a collision-limit estimate on PBE0-D3(BJ) run on the gas-phase reaction ReI(CO)5 → ReI(CO)4 + CO (remark: not checked against measurements) finished: upper bound on log10(k∞/s⁻¹) at 200 °C = 2.8, upper bound on log10(k∞/s⁻¹) at 300 °C = 5.5, upper bound on log10(k∞/s⁻¹) at 400 °C = 7.4
HSE06 run on monoclinic HfO2 (No. 14), hafnium interstitial (Hf_i), charge -1, spin 1/2, about C1 symmetry, nucleus: O with 4 Hf at 2.14 to 2.28 Å, 3.55 Å from the atom with the most spin finished: p-orbital spin population in the atom's PAW sphere = 0.013 electrons
PBEsol + Boltzmann transport with a constant mean free path run on intermetallic LiSn (No. 10), geometry optimized at the r²SCAN level, axis convention b < a < c (remark: the same calculation in r2SCAN missed its lab check; so anisotropic that a polycrystal's value can lie far from the mean) finished: ordinary Hall coefficient R0 in the weak-field limit at 295 K, averaged over directions (negative for electron-like carriers) = 0.865 ×10⁻¹⁰ m³/C
RPBE//rev-vdW-DF2 run on SiHF3 adsorbate on Ni-terminated δ-Ni2Si(100) (lattice axes b < a < c) (remark: the same calculation in rev-vdW-DF2 missed its lab check on binding energies; some starts fell apart, so it may be short-lived) finished: harmonic Gibbs free energy of adsorption at 10 Pa and 200 °C = 0.77 eV, harmonic Gibbs free energy of adsorption at 10 Pa and 300 °C = 1.02 eV, harmonic Gibbs free energy of adsorption at 10 Pa and 400 °C = 1.26 eV